First-principles data

At the rev-vdW-DF2 level, H adatom on the Rh(211) surface with an initial H areal density of 11.2 nm⁻² (supercell area of 1.78 nm²) (remark: this method missed its lab check on clean surfaces; the clean surface's cell may differ in width) shows a coverage-induced change in adsorption energy from the clean surface (positive if weaker) of 0.12 eV.